Calculated properties

MoSi2 (moly disilicide) (I4/mmm), (001) cleavage with In replacing Si atoms at the fracture plane, C11b structure, 2.44 In per nm² or 1 per 4 primitive cells of the plane, neutral cell, cut between atomic planes 1.33 Å apart, with Si outermost on both sides / PBEsol on rescaled r²SCAN geometries (remark: not checked against measurements; may be of another magnetic state) / relaxed ΔW_sep per In atom (bulk-to-surface E_seg, negative if embrittling) -2.29 eV / relative change in relaxed W_sep vs. the pure crystal -17.1 % / relaxed work of separation W_sep (both surfaces combined) 4.37 J/m2